First-principles data

r2SCAN+D3(BJ) predicts that Na2TlNbO4 (I-42m) has an effective mass of electrons of 0.64 m0.